According to r2SCAN+D3(BJ), C₁₆H₈Te₃ in P2₁2₁2₁, orthorhombic has a formation enthalpy of 0.17 eV per atom.